C9H5N3 (space group P2_1/c, no. 14), missing nitrogen atom, site 4e at 0.38 0.04 0.66, in equilibrium with the phases into which the crystal would decompose | r²SCAN+rVV10 with HSE06 band edges | formation energy at the VBM for charge state +1 0.87 eV | formation energy at the VBM for charge state 0 0.90 eV | formation energy at the VBM for charge state -1 3.04 eV
B6CaO18Sr6Zr (3-2-12) surface (space group R-3, no. 148), top layer O, then O, from the bulk band edges | DFT-r2SCAN | E_vac − E_VBM 6.2 eV
ν-samarium borate, oxygen self-interstitial | DFT-HSE06 (remark: further charges may be stable; 4f levels left out) | ε(0/2-) − Ev 2.32 eV | Ec − ε(0/2-) 4.65 eV
Be2SeS (space group I-42d), (103) surface, ending in half a plane of Be over Se, from the bulk band edges | DFT-r2SCAN | CBM depth below vacuum 3.2 eV